Computed values

non-crystalline SiO2 carrying 4.1 OH per nm² of surface, surface O atom (bonded to Si, and to Hf of the adsorbate; 0.5 Å below the adsorbate-free surface's top heavy atom; one of 3 alike) beside the adsorbed product of the step O-H* + (O)2Hf(C5H5)(NMe2)* → (O)3Hf(C5H5)* + HNMe2 (earlier: HfCp(NMe2)3 binds at O-H and loses NMe2 as HNMe2, then the grafted group loses NMe2 as HNMe2 to another O-H), 0.69 nm⁻² coverage by r2SCAN on r2SCAN+rVV10 geometries (remark: one small patch, and a learned potential made the glass; the surface is metastable, as it has a lower form; the product may have lower forms) => ground-state Bader charge of O -1.45 e, atoms-in-molecules (AIM) charge on O with the core vacancy present and its charge counted -0.83 e, difference between the highest and lowest initial-state O 1s shifts of like atoms 0.28 eV
pristine α-Al2O3(0001), O atom (in C3H5O2; bonded to C; accepting an H bond from O) of reacted EtCOOH (split into C3H5O2 (on Al) and H (on O)), 0.73 nm⁻² coverage by r2SCAN on r2SCAN+rVV10 geometries (remark: other products may be lower) => ground-state Bader charge of O -1.23 e, atoms-in-molecules (AIM) charge on O with the core vacancy present and its charge counted -0.71 e, Bader electrons gained by the adsorbate upon core-hole creation (overestimates the charge transfer) 0.12
monoclinic hafnia (P21/c, monoclinic), vacancy on the O sublattice complexed with C substituting for O (V_O–C_O), -2 charge state, on the oxygen site with 4 hafnium neighbors between 2.14 and 2.25 Å by r2SCAN => net Bader charge of one oxygen atom located 2.9 Å from the center of the defect, for the higher-valued of 2 kinds of site there -1.29 e, ⟨q_Bader⟩ over 2 O atoms at 3.0 Å from the defect centre -1.36 e, net Bader charge of one oxygen atom located 3.1 Å from the centre of the defect -1.35 e, Bader charge of one Hf atom 3.2 Å from the defect center (lower value of the 2 types at that distance) 2.41 e, net Bader charge of one hafnium atom located 3.2 Å from the center of the defect, for the higher-valued of 2 kinds of site there 2.52 e, net Bader charge of one oxygen atom located 3.3 Å from the centre of the defect -1.31 e